| compound | space group | method | result |
|---|---|---|---|
| SrNi5As3 | Cmcm | r2SCAN | CIE L* 79; a* (CIELAB colour) -1; CIELAB b* (+ yellow, − blue) 12; CIELAB chroma 12 |
| monoclinic Ti2PdPtGe2 | Pm | r²SCAN shifted to the HSE06 gap | refractive index at 589 nm in a direction 3° from the a axis 6.45; refractive index at 589 nm for light polarized along b 6.46; refractive index n for 589 nm light polarised almost normal to the a–b plane 6.49 |